Formula, Symmetry, System, Theory, Remark, Result
inverse Heusler Mn2CoGe, F-43m, -, PBEsol+DMFT, -, maximum dynamically screened moment of a d shell in the paramagnetic state 2.787 μB; highest instantaneous on-site magnetic moment of the d electrons 3.109 μB
monoclinic Au3Sn2Bi (100), P2_1/m, film thickness 14.4 Å, r2SCAN, -, surface energy 0.45 J m-2
Mg3La4, P2/m, -, r2SCAN, -, "near-Fermi-level density of states (DOS, window half-width ≈ 0.4 eV) 1.258 states/eV per atom"
perovskite samarium scandium oxide, -, -, PBEsol, -, formation energy -3.39 eV/atom
tetragonal Sc5Zn4Al (101), P4/mmm, film thickness 6.5 Å, HSE06, -, calculated E_g 0.00 eV
ZrNiSi2, Cmcm, "(100) surface, 9.2 Å film", r2SCAN, -, vacuum work function 4.34 eV
TaOsSb, F-43m, "(110) surface, 13.1 Å film", HSEsol, -, conduction band minimum below the vacuum level 4.15 eV
rhombohedral Mg2ZrTiO6, R3, -, r2SCAN, doubtful, conduction-band effective mass 2.43 m₀
tetragonal Ta3Cr, P4/mmm, -, r2SCAN, -, B_0 210 GPa
SrZn2Sn2, P21/m, "(100) surface, 14.0 Å film", r2SCAN+rVV10, -, vacuum work function 3.75 eV
CoPd2Ni, Cmmm, "Pt substituting for Ni, 1 in 8", r2SCAN, doubtful: the cell isn't fully relaxed, "near-Fermi-level density of states (DOS, window half-width ≈ 0.4 eV) 0.869 states/eV per atom; spin polarisation of the electronic states near the Fermi level -65.85 %; total spin moment m_s of the cell 28.29 μB; largest single-site spin moment (m_max) 2.238 μB"
RuIn2, P4/mmm, "Mg substituting for In, 1 in 16", PBEsol, -, substitution energy -0.09 eV
Lu2PdCu, Pmc21, -, r2SCAN, -, mean atomic volume 20.3 A^3/atom
monoclinic V3Co7 (100), C2/m, film thickness 6.2 Å, MEAM (force field), -, surface energy 2.36 J m-2
orthorhombic In2MnTeO8 (010), Cmmm, film thickness 10.4 Å, r2SCAN+rVV10, -, largest single-site spin moment (m_max) 2.704 μB
W2SeTe3, -, "point defect v_{W}^{0} (next to 2 Se, 4 Te and 2 W) in a sheet, 36 atoms per supercell", N12, -, "near-Fermi-level density of states (DOS, window half-width ≈ 0.4 eV) 0.291 states/eV per atom"
trigonal KPbIrH6, P3m1, "point defect v_{K}^{0}, 72 atoms per supercell", PBEsol, "doubtful: the moment doesn't fit the electron count, so bands are partly filled on this k-mesh", total spin moment m_s of the cell 0.750 μB; largest single-site spin moment (m_max) 0.074 μB
rhombohedral Mo6Cr7, R-3m, -, SevenNet-0 (machine-learned potential), -, elastic constant C44 55.89 GPa; Poisson's ratio (Voigt–Reuss–Hill average) 0.405; polycrystalline longitudinal elastic wave velocity v_l 6.088 km/s; polycrystalline transverse sound velocity 2.433 km/s; Debye temperature (elastic) 342.7 K
orthorhombic Ti3CN2 (110), Cmcm, film thickness 8.0 Å, r2SCAN, -, surface energy 2.23 J m-2
tetragonal MgScNi (110), P4/mmm, film thickness 9.0 Å, PBEsol, -, "near-Fermi-level density of states (DOS, window half-width ≈ 0.2 eV) 0.740 states/eV per atom"
orthorhombic InGa5Sb3Bi2As, Pmm2, -, PET-MAD-S 1.6 (machine-learned potential), -, mean atomic volume 29.8 A^3/atom
monoclinic Ca2LaYGa4Si2Ge2, C2/m, -, r2SCAN+SOC, doubtful: it includes the strain energy of another functional's geometry, mixing energy relative to Ca2LaYGa4Si4 and Ca2LaYGa4Ge4 in the C2/m structure 3.544 meV per atom
MgLaNi2Ga2, P-3m1, "neutral Mg-on-Ni antisite, 24-atom cell, from the pure elements", HSE06, doubtful: it includes the strain energy of another functional's geometry, formation enthalpy 1.06 eV
portlandite CaH2O2, -, "point defect v_{H}^{0}, 45 atoms per supercell", optB88-vdW, -, total spin moment m_s of the cell 0.999 μB; largest single-site spin moment (m_max) 0.660 μB